Simulation summary

Hg3SnF6 (P21/c); r²SCAN; calculated Kane energy at the minimum direct band gap: 3.33 eV
orthorhombic LaP3O9 (lanthanum metaphosphate) (Pnna, #52); a learned potential, harmonic, on a structure that the potential relaxed and DFT didn't; lowest Γ-point optical phonon frequency from a machine-learned potential (negative if imaginary): -37 cm-1; highest Γ-point phonon frequency without LO-TO splitting (machine-learning potential): 1380 cm-1; lowest phonon frequency at cell-doubling wavevectors from a machine-learning potential (negative if imaginary): -52 cm-1; largest imaginary phonon frequency from a machine-learning potential (given as negative, 0 if none): -52 cm-1; MLIP maximum phonon frequency: 1381 cm-1
TiPN3 (Pmc21); r²SCAN; density: 3.34 g/cm3
orthorhombic WO2F (Imma, #74); r2SCAN+rVV10; volume per atom: 14.3 Å^3/atom